Computed values

1. InGaSSe (P63mc): HSE06+D3(BJ) calculated direct band gap 1.489 eV
2. BaHBr2 (P2/m): PBEsol shear modulus (VRH average) 10.50 GPa, Young's modulus E in the Hill approximation 28.03 GPa, VRH Poisson's ratio 0.335, v_L (polycrystal) 3.074 km s⁻¹, polycrystalline transverse sound velocity 1.532 km s⁻¹, θ_D from the mean sound velocity 169.2 K
3. ZrCuPdAl (F-43m): r²SCAN+SOC E_f -0.63 eV atom⁻¹
4. SrMgRh2Ge2 (P-3m1): PBEsol lowest Γ-point phonon frequency excluding acoustic modes (imaginary reported as negative) 103.2 cm^-1, ab-plane electron-phonon resistivity at 300 K 14.94 μΩ-cm, phonon-limited resistivity along the c axis at 300 K 71.08 μΩ-cm, electron-phonon coupling constant λ 0.378, mean free path l_e of conduction electrons at 300 K 7.412 nm
5. BaPtCu4 (P-6m2): PBEsol bulk modulus K 104 GPa
6. RbCsO6 (Cmmm): r2SCAN calculated density 3.308 g/cm^3, mean distance to the closest neighbouring atom 1.711 Å, cell length a 5.831 Å, lattice constant b 8.316 Å, lattice parameter c 6.508 Å, avg. NN distance at the Cs site (14 neighbors) 3.188 Å
7. Sr2PtCuP2 (Amm2): SevenNet-0 (machine-learned potential) highest Γ-point phonon frequency of the simulation cell 259.4 cm^-1
8. In5AlN4As2 (P3m1): PBEsol bulk modulus K 98 GPa
9. Mg2STe (P3m1), at 4 GPa: r²SCAN+SOC calculated direct band gap 1.980 eV
10. Ti2InAlC (P4/mmm), on the lattice of Sc2InAlC: PBEsol room-temperature resistivity 82.3 μΩ-cm
11. BaBi2Al2O7 (R32), +1.5% biaxial strain in the (0001) plane, other dimensions held: r2SCAN lowest Γ-point phonon frequency excluding acoustic modes (imaginary reported as negative) 34.28 cm^-1
12. TaMoRu3Rh3 (P-6m2): HSE06 near-Fermi-level density of states (DOS, window half-width ≈ 0.2 eV) 0.497 states/eV per atom
13. Fe9SnSi2 (Immm): LDA (remark: doubtful: it includes the strain energy of another functional's geometry) Fe3Sn–Fe3Si mixing energy (Fm-3m endmembers as reference) 22.77 meV per atom
14. Mg2PtAuGa (C2/c): HSEsol calculated bandgap energy 0.00 eV
15. Ti2Li (I4/mmm), cell parameters taken from Ti2Ag: r²SCAN+SOC near-Fermi-level density of states (DOS, window half-width ≈ 0.2 eV) 0.637 states/eV per atom, Fermi-surface average of v_F 3.447 10⁵ m/s
16. TiTe3 (P21/m): TM (remark: doubtful: it includes the strain energy of another functional's geometry) E_f -0.57 eV atom⁻¹
17. Ta2W2MoN5 (P3m1): PBEsol E_f -0.73 eV atom⁻¹
18. Cs6AgAu3I2 (I4mm): AM05 E_f -0.70 eV atom⁻¹
19. La2AgZn3 (P-6m2): PBEsol bulk modulus K 61 GPa
20. CdZnGe2Sb4 (I-4): SevenNet-l3i5 (machine-learned potential) lowest Γ-point phonon frequency excluding acoustic modes (imaginary reported as negative) 34.43 cm^-1
21. Mg4TiSiO8 (F-43m): SCAN+rVV10 (remark: doubtful) electron band mass 3.75 m0
22. BeZn4S3Te2 (R3m): PBEsol bulk modulus K 65 GPa
23. InAlN2 (I-42d), -1% [001] uniaxial strain: r2SCAN average strain perpendicular to the loading direction 0.366 %
24. TiNb4 (R-3m): HSE12 (remark: without LO-TO splitting) highest Γ-point phonon frequency 210 cm^-1
25. AlB5N6 (P3m1), +0.75% biaxial strain in the (0001) plane: HSE06 calculated bandgap energy 5.02 eV
26. MgZnSe2 (R-3m), (10-10) plane strained biaxially by -3.6%: r2SCAN atomic volume 18.8 Å3/atom
27. ZrGeO4 (Cmmm), at 6 GPa: WC calculated direct band gap 1.473 eV
28. AgMnInS3 (P1), -1% biaxial strain in the (001) plane: PBEsol cell length a 3.924 Å, lattice constant b 5.602 Å, lattice parameter c 6.941 Å, calculated density 4.660 g/cm^3, mean distance to the closest neighbouring atom 2.377 Å, minimum first-shell distance around S 2.315 Å
29. Mg2PtPd (P4/mmm): HSE12s lowest Γ-point phonon frequency excluding acoustic modes (imaginary reported as negative) 91.19 cm^-1
30. Sr6SnSiO2 (Fm-3m): LDA (remark: doubtful: it includes the strain energy of another functional's geometry) Sr3SnO–Sr3SiO mixing energy (Pm-3m endmembers as reference) 3.795 meV per atom
31. TiAgSn (F-43m): PBEsol (remark: not the ground state) bulk modulus K 100 GPa
32. half-Heusler ZrNiGe: HSE06 electron band mass 0.49 m0